Computed values

According to DFT-r2SCAN, ordered In0.625Ga0.125Al0.25N in Cm, no. 8 (-1.2% biaxial strain in the (001) plane) has a calculated band gap of 0.93 eV.
According to mBJ, CsGaS2-mC16 has a calculated smallest direct gap of 4.479 eV.
According to SevenNet-l3i5 (machine-learned potential), Mg4AlNbO8 in I-4, no. 82 has a volume of 13.0 Å³ per atom.
At the DFT-PBE level, a sheet of Mo3SnTe8 (+2.4% biaxial strain in its plane) shows a density of states within about 0.2 eV of the Fermi level of 0.488 states/eV per atom.
At the PET-OMat-S (machine-learned potential) level, AlBNSb in Pmm2, no. 25 shows a formation energy of 0.01 eV per atom.
According to DFT-PBE, ordered In0.25Al0.75N in Cm, no. 8 has a volume of 11.9 Å³ per atom.
According to mBJ, rhombohedral BiFeO3 in R3c has a magnetic moment of 0.00 μB per atom. Experiment gives BiFeO3 (perovskite) a saturation moment per atom of 0.01 μB (in a saturating field, 5 K, weak ferromagnetism of canted antiferromagnet, epitaxial film, SQUID magnetometry).
According to DFT-PBEsol, HfNbTiN3 in Imm2, no. 44 has a density of 9.574 g/cm³, a mean distance to the nearest neighbour of 2.156 Å, a lattice constant a of 3.086 Å, a lattice constant b of 4.358 Å, a lattice constant c of 9.320 Å and a mean distance from the Nb site to its 6 nearest neighbours of 2.212 Å.
According to DFT (LDA), Ga6Al2P7As in P3m1 has a hole mass (harmonic mean over directions) of 0.294 m_e.
According to DFT-r2SCAN, NbMoS4 in P-6m2, no. 187 has a density of states within about 0.2 eV of the Fermi level of 0.417 states/eV per atom.
According to DFT (LDA), AlBAs2 in Pmma, no. 51 (remark: doubtful) has a density of states within about 0.2 eV of the Fermi level of 0.057 states/eV per atom.
At the DFT-PBE level, LaReSbBi in I4/mmm, no. 139 shows a density of states within about 0.2 eV of the Fermi level of 0.763 states/eV per atom.